First-principles data

According to hybrid DFT (HSE06), Cr3TeI7 in No. 156 has a theoretical minimum direct energy gap of 1.65 eV.
At the r2SCAN+rVV10 level, a (11-20)-oriented ordered KTe0.5S1.5 surface in No. 147 shows an E_surf of 0.35 J m-2.
At the DFT (r2SCAN) level, Y12Co6Si in Im-3 shows a net magnetization of 0.03 μ_B/atom.
At the r2SCAN+rVV10 level, a (100)-oriented MoTa6 surface in No. 12 shows an E_surf of 3.11 J m-2.